Calculated properties

Q: What does PBEsol give for trigonal ordered Hg0.5Zn0.5S [P3m1, trigonal] (under biaxial strain of +1% in the (11-20) plane)?
A: The volume is 22.4 Å³ per atom.

Q: What does SevenNet-l3i5 (machine-learned potential) give for HfZrN2 [P4/mmm] (+2% biaxial strain in the (001) plane) (remark: without LO-TO splitting)?
A: The highest zone-center phonon is 465 cm⁻¹.